| compound | system | theory | remark | result |
|---|---|---|---|---|
| amorphous InGaZnO_x (In/Ga/Zn molar ratio 5/1/6) | O atom (neighbours Ga at 1.97 Å (which has 5 O), Zn at 2.06 Å (5 O), In at 2.11 Å (5 O), In at 2.24 Å (6 O); 2.59 Å from the defect) at an O vacancy (charge 0; the missing O was bonded to 3 In and 1 Zn; nearest metals In at 1.5 Å, Zn at 1.8 Å, In at 2.3 Å, In at 2.9 Å and Zn at 3.3 Å), 1 eV broadening, energy scale calibrated to ZnO's measured peak | r²SCAN with half a core hole | such values missed their lab check; a learned potential made the glass | leading-edge position of the O K-edge XAS at σ_abs = 0.25 Mb 531.55 eV; spectral centroid Ec of the oxygen K-edge absorption in the range 528 to 548 eV 538.66 eV; 1st peak energy in O K-XANES (of 2 peaks) 534.5 eV; O K-edge NEXAFS peak energy (2nd peak out of 2) 544.1 eV |
| melt-quenched amorphous InGaZnO4 (quench rate 3 K/ps) | O atom (neighbours Zn at 1.87 Å (which has 4 O), Zn at 1.93 Å (4 O), In at 2.07 Å (5 O)), defect-free, quenched sample 1, 1 eV broadening, energy scale calibrated to ZnO's measured peak | LAK with a full core hole on r²SCAN geometries | such values missed their lab check; a learned potential made the glass | leading-edge position of the O K-edge XAS at σ_abs = 0.25 Mb 531.48 eV; spectral centroid Ec of the oxygen K-edge absorption in the range 528 to 548 eV 538.56 eV; 1st peak energy in O K-XANES (of 3 peaks) 532.8 eV; O K-edge NEXAFS peak energy (2nd peak out of 3) 536.8 eV; O K-edge absorption peak energy (3rd of 3 peaks) 539.0 eV |
| amorphous InGaZnO_x (In/Ga/Zn molar ratio 1/1/4) | O atom (of a hydroxyl; neighbours Ga at 1.99 Å (which has 5 O), Zn at 2.01 Å (4 O), Zn at 2.18 Å (5 O); H at 0.979 Å; 0.98 Å from the defect) at interstitial H (charge +1; as a hydroxyl; nearest metals Zn at 2.4 Å, Ga at 2.5 Å, Zn at 2.7 Å, Zn at 2.7 Å and Zn at 2.7 Å), 1 eV broadening, energy scale calibrated to ZnO's measured peak | r²SCAN with half a core hole | such values missed their lab check; a learned potential made the glass; includes a lasting rearrangement of the glass | leading-edge position of the O K-edge XAS at σ_abs = 0.25 Mb 533.81 eV; spectral centroid Ec of the oxygen K-edge absorption in the range 528 to 548 eV 540.59 eV; 1st peak energy in O K-XANES (of 2 peaks) 536.1 eV; O K-edge NEXAFS peak energy (2nd peak out of 2) 541.1 eV |
| amorphous InGaZnO_x (In/Ga/Zn molar ratio 4/1/1) | O atom (neighbours Ga at 1.86 Å (which has 4 O), Zn at 2.12 Å (4 O), In at 2.16 Å (5 O), Zn at 2.18 Å (4 O); 2.54 Å from the defect) at an O vacancy (charge +2; the missing O was bonded to 1 In, 1 Ga and 2 Zn; nearest metals In at 2.3 Å, Zn at 2.4 Å, Zn at 2.5 Å, Ga at 3.1 Å and Zn at 3.2 Å), 1 eV broadening, energy scale calibrated to ZnO's measured peak | LAK with a full core hole on r²SCAN geometries | such values missed their lab check; a learned potential made the glass; includes a lasting rearrangement of the glass | leading-edge position of the O K-edge XAS at σ_abs = 0.25 Mb 531.97 eV; spectral centroid Ec of the oxygen K-edge absorption in the range 528 to 548 eV 538.26 eV; O K-edge absorption peak energy (single peak) 536.0 eV |
| amorphous oxide of In and Zn in the atomic ratio 1:3 | O atom (neighbours Zn at 1.98 Å (which has 4 O), In at 2.10 Å (5 O), In at 2.13 Å (5 O), In at 2.40 Å (6 O)), defect-free, quenched sample 1, 1 eV broadening, energy scale calibrated to ZnO's measured peak | r²SCAN with a full core hole | such values missed their lab check; a learned potential made the glass | leading-edge position of the O K-edge XAS at σ_abs = 0.25 Mb 531.75 eV; spectral centroid Ec of the oxygen K-edge absorption in the range 528 to 548 eV 538.20 eV; O K-edge absorption peak energy (single peak) 536.5 eV |
| amorphous oxide of In and Ga in the atomic ratio 3:1 | O atom (neighbours Ga at 1.90 Å (which has 3 O), Ga at 2.14 Å (4 O), In at 2.19 Å (6 O), In at 2.37 Å (6 O); 2.61 Å from the defect) at an O vacancy (charge 0; the missing O was bonded to 1 In and 2 Ga; nearest metals Ga at 1.6 Å, Ga at 1.9 Å, In at 2.0 Å, Ga at 3.2 Å and In at 3.2 Å), 1 eV broadening, energy scale calibrated to ZnO's measured peak | r²SCAN with half a core hole | such values missed their lab check; a learned potential made the glass | leading-edge position of the O K-edge XAS at σ_abs = 0.25 Mb 531.01 eV; spectral centroid Ec of the oxygen K-edge absorption in the range 528 to 548 eV 538.53 eV; 1st peak energy in O K-XANES (of 4 peaks) 533.5 eV; O K-edge NEXAFS peak energy (2nd peak out of 4) 536.4 eV; O K-edge absorption peak energy (3rd of 4 peaks) 538.3 eV; O K-edge XANES peak energy (peak 4 of 4) 539.7 eV |
| amorphous In-Zn oxide (In:Zn = 1:1) | O atom (neighbours Zn at 1.94 Å (which has 4 O), In at 2.13 Å (6 O), In at 2.14 Å (6 O), Zn at 2.18 Å (5 O)), defect-free, quenched sample 2, 1 eV broadening, energy scale calibrated to ZnO's measured peak | LAK with a full core hole on r²SCAN geometries | such values missed their lab check; a learned potential made the glass | leading-edge position of the O K-edge XAS at σ_abs = 0.25 Mb 531.38 eV; spectral centroid Ec of the oxygen K-edge absorption in the range 528 to 548 eV 538.21 eV; 1st peak energy in O K-XANES (of 2 peaks) 533.0 eV; O K-edge NEXAFS peak energy (2nd peak out of 2) 538.2 eV |
| amorphous InGaZnO_x (In/Ga/Zn molar ratio 3/1/2) | O atom (of a hydroxyl; neighbours Ga at 1.92 Å (which has 5 O), Zn at 2.07 Å (4 O), In at 2.52 Å (5 O); H at 0.992 Å; 0.99 Å from the defect) at interstitial H (charge +1; as a hydroxyl; nearest metals Zn at 2.3 Å, Ga at 2.4 Å, Zn at 2.7 Å, In at 2.8 Å and Ga at 2.9 Å), 1 eV broadening, energy scale calibrated to ZnO's measured peak | LAK with a full core hole on r²SCAN geometries | such values missed their lab check; a learned potential made the glass | leading-edge position of the O K-edge XAS at σ_abs = 0.25 Mb 534.17 eV; spectral centroid Ec of the oxygen K-edge absorption in the range 528 to 548 eV 539.43 eV; O K-edge absorption peak energy (single peak) 537.5 eV |
| amorphous InGaZnO_x (In/Ga/Zn molar ratio 1/3/2) | O atom (neighbours Ga at 1.87 Å (which has 4 O), Ga at 1.87 Å (4 O), Ga at 1.88 Å (4 O)), defect-free, quenched sample 4, 1 eV broadening, energy scale calibrated to ZnO's measured peak | LAK with a full core hole on r²SCAN geometries | such values missed their lab check; a learned potential made the glass | leading-edge position of the O K-edge XAS at σ_abs = 0.25 Mb 533.15 eV; spectral centroid Ec of the oxygen K-edge absorption in the range 528 to 548 eV 538.79 eV; 1st peak energy in O K-XANES (of 2 peaks) 535.8 eV; O K-edge NEXAFS peak energy (2nd peak out of 2) 537.9 eV |
| amorphous InGaZnO_x (In/Ga/Zn molar ratio 2/2/1) | O atom (neighbours Ga at 1.88 Å (which has 4 O), In at 2.09 Å (5 O), In at 2.18 Å (6 O)), defect-free, quenched sample 1, 1 eV broadening, energy scale calibrated to ZnO's measured peak | LAK with a full core hole on r²SCAN geometries | such values missed their lab check; a learned potential made the glass | leading-edge position of the O K-edge XAS at σ_abs = 0.25 Mb 531.77 eV; spectral centroid Ec of the oxygen K-edge absorption in the range 528 to 548 eV 538.22 eV; 1st peak energy in O K-XANES (of 2 peaks) 533.3 eV; O K-edge NEXAFS peak energy (2nd peak out of 2) 536.4 eV |
| amorphous-phase Ga2O3 | O atom (neighbours Ga at 1.88 Å (which has 5 O), Ga at 1.92 Å (5 O), Ga at 1.96 Å (5 O)), defect-free, quenched sample 4, 1 eV broadening, energy scale calibrated to ZnO's measured peak | r²SCAN with a full core hole | such values missed their lab check; a learned potential made the glass | leading-edge position of the O K-edge XAS at σ_abs = 0.25 Mb 532.33 eV; spectral centroid Ec of the oxygen K-edge absorption in the range 528 to 548 eV 538.95 eV; 1st peak energy in O K-XANES (of 2 peaks) 534.1 eV; O K-edge NEXAFS peak energy (2nd peak out of 2) 540.6 eV |
| amorphous In-Ga-Zn oxide (In:Ga:Zn = 5:1:3) | O atom (neighbours Zn at 2.01 Å (which has 4 O), In at 2.13 Å (5 O), In at 2.15 Å (5 O), Zn at 2.16 Å (4 O); 2.31 Å from the defect) at an O vacancy (charge +2; the missing O was bonded to 2 In, 1 Ga and 1 Zn; nearest metals In at 2.3 Å, In at 2.3 Å, Zn at 2.5 Å, Ga at 2.9 Å and In at 3.3 Å), 1 eV broadening, energy scale calibrated to ZnO's measured peak | LAK with a full core hole on r²SCAN geometries | such values missed their lab check; a learned potential made the glass; the structure isn't a minimum in HSE06; includes a lasting rearrangement of the glass | leading-edge position of the O K-edge XAS at σ_abs = 0.25 Mb 530.90 eV; spectral centroid Ec of the oxygen K-edge absorption in the range 528 to 548 eV 538.72 eV; 1st peak energy in O K-XANES (of 2 peaks) 532.8 eV; O K-edge NEXAFS peak energy (2nd peak out of 2) 541.3 eV |